Simulation summary

transition-state theory on r²SCAN+rVV10 gives the reaction SnCl2(g) + H* → SnHCl2* (insertion in a surface bond) at a surface Si atom on H:Si(001)-2×1 (periodic cell with a 2.36 nm² cross section) (remark: not checked against measurements) a log10 of the rate constant of crossing the barrier in s⁻¹ (from the adsorbed state, 800 °C) of 6.0 and a log10 of the rate constant of crossing the barrier in s⁻¹ (from the adsorbed state, 1000 °C) of 7.1.
transition-state theory on ωB97M-V//r²SCAN+rVV10 with a CCSD(T) cluster correction gives the reaction O-H* + O-SiHCl2* → (O)2SiHCl* + HCl (later ligand exchange; following O-H* + SiHCl3 → O-SiHCl2* + HCl; the grafted Si is bonded to one O of the surface) on amorphous SiO₂ surface with an OH density of 4.1 nm⁻² (1.45 nm² slab cell) (remark: r2SCAN+rVV10 missed its lab check on barriers; one patch of a glass that a learned potential made) a log10 of the rate constant of crossing the barrier in s⁻¹ (100 °C) of -4.0, a log10 of the rate constant of crossing the barrier in s⁻¹ (200 °C) of -0.7, a log10 of the rate constant of crossing the barrier in s⁻¹ (300 °C) of 1.4 and a log10 of the rate constant of crossing the barrier in s⁻¹ (400 °C) of 2.9.
transition-state theory on HSE06-D3(BJ)//r²SCAN+rVV10 gives the reaction O-H* + GaEt3 → O-GaEt2* + C2H6 (first ligand exchange) on α-Al₂O₃(0001), hydroxylated, 15.3 bridging OH groups/nm² (1.37 nm² slab cell) (remark: r2SCAN+rVV10 missed its lab check on barriers; a higher saddle may lie on the way; a lower path may exist) a log10 of the rate constant of crossing the barrier in s⁻¹ (from the adsorbed state, 100 °C) of -3.9, a log10 of the rate constant of crossing the barrier in s⁻¹ (from the adsorbed state, 200 °C) of -0.2, a log10 of the rate constant of crossing the barrier in s⁻¹ (from the adsorbed state, 300 °C) of 2.2 and a log10 of the rate constant of crossing the barrier in s⁻¹ (from the adsorbed state, 400 °C) of 3.8.
transition-state theory on ωB97M-V//r²SCAN+rVV10 predicts that the ligand transfer F* + SiCl2(CH3)2 → Cl* + SiFCl(CH3)2, which hands Cl to a top In atom (originally bonded to 6 F) on InF₃(011̄2) facet (lateral cell area of 1.17 nm²) (remark: r2SCAN+rVV10 missed its lab check on barriers) has a log10 of the rate constant of crossing the barrier in s⁻¹ (from the adsorbed state, 150 °C) of 9.5, a log10 of the rate constant of crossing the barrier in s⁻¹ (from the adsorbed state, 250 °C) of 10.1 and a log10 of the rate constant of crossing the barrier in s⁻¹ (from the adsorbed state, 350 °C) of 10.4.
transition-state theory on rev-vdW-DF2//r²SCAN+rVV10 predicts that the etch step (*N)3Si(NH2) + HF(g) + H2O(g) → (*N)2SiF(NH2) + *NH + H2O(g) (HF breaking the Si-N back bond, with H2O as the proton's relay) on a-Si₃N₄ (NH₂ areal density = 4.3 nm⁻², NH areal density = 4.3 nm⁻²) (reaction site: Si, initial bonds to N: 1.73, 1.73, 1.79 and 1.79 Å, bond broken: 1.79 Å, cell area: 1.16 nm²) (remark: r2SCAN+rVV10 missed its lab check on barriers; a higher saddle may lie on the way; a lower path may exist; its edge-sharing tetrahedra may be unusually reactive; one patch of a glass that a learned potential made; one site of one small amorphous model; the surface is metastable, as it has a lower form) has a log10 of the rate constant of crossing the barrier in s⁻¹ (from the adsorbed state, 25 °C) of -8.9, a log10 of the rate constant of crossing the barrier in s⁻¹ (from the adsorbed state, 250 °C) of 0.6 and a log10 of the rate constant of crossing the barrier in s⁻¹ (from the adsorbed state, 600 °C) of 5.8.
transition-state theory on r²SCAN+rVV10 predicts that the etch step *RhF3 + *F → RhF4(g) (the Rh is an adatom, and takes F from the terrace) on Rh(111) with a terrace F coverage of 9.1 nm⁻² (lateral cell area of 0.99 nm²) (remark: not checked against measurements; r2SCAN+rVV10's magnetism here may be an artefact; the products lie above the transition state) has a log10 of the rate constant of crossing the barrier in s⁻¹ (25 °C) of 10.9, a log10 of the rate constant of crossing the barrier in s⁻¹ (250 °C) of 11.6 and a log10 of the rate constant of crossing the barrier in s⁻¹ (600 °C) of 12.0.
transition-state theory on rev-vdW-DF2//r²SCAN+rVV10 gives the reaction Si2H6(g) → Si2H5* + H* (dissociative adsorption) at the two atoms of one dimer (bare Ge and bare Ge) on clean Si0.75Ge0.25(001)-2×1, strained to the lattice of Si (−1.0%) (2.36 nm² cell) (remark: r2SCAN+rVV10 missed its lab check on barriers; one random arrangement of the alloy) a log10 of the rate constant of crossing the barrier in s⁻¹ (from the adsorbed state, 800 °C) of 9.1 and a log10 of the rate constant of crossing the barrier in s⁻¹ (from the adsorbed state, 1000 °C) of 9.5.
transition-state theory on ωB97M-V//r²SCAN+rVV10 gives the reaction SiCl2(g) + Cl* → SiCl3* (insertion in a surface bond) at a surface Ge atom next to Si on chlorine-terminated Si(001)-2×1 surface (2.36 nm² slab cell) (remark: not checked against measurements) a log10 of the rate constant of crossing the barrier in s⁻¹ (from the adsorbed state, 800 °C) of 9.9.